Simulation summary

| Crystal | Symmetry | Theory | Alloy formation enthalpy from the R-3m parent compounds YCuO2 and LaCuO2 [meV per atom] |
|---|---|---|---|
| monoclinic Cu3LaO6Y2 | C2/m | DFT-HSE06 | 9.380 |